Relaxed structures from a DFT study of these cases:
- bulk polar (Pca21) Hf0.5Zr0.5O2; ordered alloy, stress-free
- bulk fcc Rh; stress-free
- a shorted capacitor of polar (Pca21) Hf0.5Zr0.5O2 (111) between Rh(111) electrodes; 6 cation planes thick, ordered alloy, fcc Rh strained to fit the film, abrupt single-domain model

They can include metastable forms, forms that only their symmetry keeps from distorting, and reference structures, such as a clean host or a free molecule. Many lattices were held, and may come from another functional. Learned potentials proposed many of the starting structures, and made any amorphous part.

A periodic stack of film and electrode (12 Hf, 47 O, 35 Rh and 12 Zr atoms), relaxed in r2SCAN+rVV10 with its third lattice vector free:
106
Lattice="-3.4862 6.227 0 -7.2698 0 0 0.5285 -3.4637 28.8373" pbc="T T T"
Hf -7.201 0.061 -0.001
Hf -8.971 3.221 0.039
O -3.656 2.412 0.623
O -7.049 2.488 0.666
O -5.237 5.007 0.747
O -8.926 5.152 0.922
O -3.495 0.241 2.023
O -7.305 0.251 2.025
O -9.009 2.975 2.252
O -5.327 3.062 2.616
Hf -5.323 5.206 2.823
Zr -7.153 2.144 2.867
Hf -3.529 2.112 2.862
Zr -8.981 5.202 2.934
O -7.172 4.426 3.569
O -3.5 4.457 3.589
O -5.409 0.862 3.745
O -1.765 0.848 3.766
O -3.457 2.274 4.932
O -7.265 2.259 5
O -8.965 4.964 5.328
O -5.365 5.046 5.3
Hf -5.529 0.985 5.766
Zr -1.86 1.009 5.811
Hf -7.127 4.144 5.803
Zr -3.569 4.124 5.829
O -7.266 0.135 6.439
O -3.736 0.19 6.433
O -5.326 2.867 6.556
O -9.052 2.901 6.836
O -6.915 4.286 7.941
O -1.864 0.553 8.126
O -5.552 0.913 8.104
O -3.781 4.266 8.054
Zr -3.789 -0.052 8.648
Hf -7.289 -0.021 8.694
Zr -5.456 2.944 8.678
Hf -9.181 3.046 8.839
O -3.61 1.967 9.256
O -7.351 2.204 9.431
O -9.02 5.001 9.461
O -0.721 -0.063 10.565
O -4.998 3.491 10.625
O -3.451 -0.225 10.748
O -9.314 2.97 11.012
O -5.678 0.89 11.355
Hf -3.768 1.81 11.474
Zr -7.561 1.781 11.637
Zr -5.407 -1.203 11.695
Hf -1.884 -1.174 11.902
O -7.154 3.825 12.206
O -2.027 0.941 12.543
O 0.085 -1.391 12.651
O -4.478 2.421 13.198
O -4.678 -0.574 13.572
O -7.106 1.764 13.715
O -2.06 -1.132 14.023
O -9.128 3.114 14.28
Hf -7.268 3.885 14.476
Zr -3.742 3.84 14.635
Zr -1.576 0.893 14.697
Hf -5.413 0.962 14.66
O -7.028 -0.31 15.171
O -3.49 1.344 15.262
O -5.587 2.971 15.329
Rh -4.333 -1.663 17.203
Rh -6.387 0.082 17.186
Rh -1.703 -0.751 17.339
Rh -3.692 1.025 17.278
Rh -8.372 1.94 17.277
Rh -5.783 2.826 17.328
Rh -3.129 3.71 17.361
Rh -2.795 -1.933 19.442
Rh -4.817 -0.14 19.379
Rh -6.831 1.612 19.422
Rh -4.226 2.505 19.441
Rh -7.425 -1.036 19.485
Rh -2.183 0.749 19.457
Rh -8.854 3.424 19.49
Rh -1.22 -2.212 21.602
Rh -5.869 -1.326 21.629
Rh -3.245 -0.42 21.626
Rh -7.911 0.453 21.632
Rh -5.293 1.344 21.6
Rh -2.664 2.242 21.624
Rh -7.314 3.125 21.623
Rh -6.91 -2.491 23.81
Rh -4.313 -1.618 23.767
Rh -1.696 -0.694 23.794
Rh -6.366 0.171 23.757
Rh -3.726 1.096 23.762
Rh -8.38 1.959 23.85
Rh -5.79 2.826 23.773
Rh -2.766 -1.885 25.904
Rh -7.435 -1.001 25.915
Rh -4.793 -0.105 25.888
Rh -4.238 2.581 25.899
Rh -5.375 -2.733 26.03
Rh -2.23 0.765 25.967
Rh -6.809 1.64 25.976
O -6.759 1.039 27.965
O -2.696 0.958 27.967
O -4.917 -2.511 28.146
O -1.168 -2.372 28.453
Zr -4.834 -0.251 28.481
Zr -3.026 -3.308 28.798
